DFT results

1. monoclinic ZrO2 (P21/c), Nb on Zr's site next to a vacancy of O, charge -2, spin 1/2, on the O site with 4 Zr at a mean 2.21 Å, about C1 symmetry, nucleus: Zr with 6 O at 2.08 to 2.26 Å, 3.2 Å from the atom with the most spin: DFT-HSE06 (remark: hardly checked against measurements for such a metal; the isotropic part is numerically unsure by about 3 MHz; the isotropic part lacks core polarization) ⁹¹Zr isotropic hyperfine coupling constant 18.6 MHz
2. ordered Hf$_{0.5}$Zr$_{0.5}$O$_2$ (Pc), ($\mathrm{W_{Hf}}$–$\mathrm{Al_{Zr}}$) defect complex, polar orthorhombic phase, Hf and Zr in alternate (001) planes, charge +2, spin 1/2, about C1 symmetry, nucleus: Zr with 7 O at 2.06 to 2.30 Å, 3.64 Å from the atom with the most spin: r2SCAN on HSE06 geometries (remark: the isotropic part is numerically unsure by about 3 MHz; the isotropic part lacks core polarization; in a test radical the isotropic part was over 25% off the all-electron value) ⁹¹Zr isotropic hyperfine coupling constant 4.67 MHz